First-principles data

BaThIr2Si6 (P4mm) by DFT-r2SCAN → density 8.28 g/cm3, energy above the convex hull of competing phases 38 meV per atom, E_coh per atom 5.74 eV/atom, density of states at the Fermi level 0.35 per eV per atom
iron zinc gallium germanide Fe2ZnGa4Ge (Pnnm, #58) by DFT-r2SCAN → density 7.08 g/cm3, energy above the convex hull of competing phases 53 meV per atom, E_coh per atom 3.28 eV/atom
cubic copper oxyselenite by r2SCAN+U → density 5.03 g/cm3, energy above the convex hull of competing phases 2 meV per atom
CaSc3Ge4Te4 (P4mm, #99) by r2SCAN+rVV10 → density 5.82 g/cm3, energy above the convex hull of competing phases 245 meV per atom, E_coh per atom 4.26 eV/atom, density of states at the Fermi level 0.44 per eV per atom
tantalum vanadium oxide Ta2V4O9 (C2/c, #15) by r2SCAN+U → density 7.06 g/cm3, energy above the convex hull of competing phases 39 meV per atom
technetium palladium arsenide TcPdAs6 (Pn-3, #201) by revTPSS → density 6.90 g/cm3, density of states at the Fermi level 0.69 per eV per atom
Zn3In2F8 (C2/m) by r2SCAN+rVV10 → density 4.48 g/cm3, energy above the convex hull of competing phases 62 meV per atom, E_coh per atom 3.68 eV/atom
Ba-Ir-Au compound Ba6IrAu (C2, #5) by DFT-r2SCAN → density 4.78 g/cm3, energy above the convex hull of competing phases -14 meV per atom, E_coh per atom 3.21 eV/atom, density of states at the Fermi level 0.58 per eV per atom
ScOF (Pmn21) by DFT-r2SCAN → density 3.97 g/cm3, energy above the convex hull of competing phases 32 meV per atom, E_coh per atom 6.63 eV/atom
monoclinic molybdenum dioxide (P21/c, #14) by DFT-r2SCAN → density 6.42 g/cm3, E_coh per atom 5.68 eV/atom, density of states at the Fermi level 0.114 per eV per atom; vs measured: density = 6.47 g/cm³ (distorted rutile), cohesive energy = 5.9898 eV per atom (monoclinic, 0 K)
magnesium molybdate (P21/m, #11) by r2SCAN+U → density 3.88 g/cm3, energy above the convex hull of competing phases 14 meV per atom
bismuth telluride Bi4Te (P-3m1, #164) by DFT-PBEsol → density 9.57 g/cm3, energy above the convex hull of competing phases 45 meV per atom, density of states at the Fermi level 0.085 per eV per atom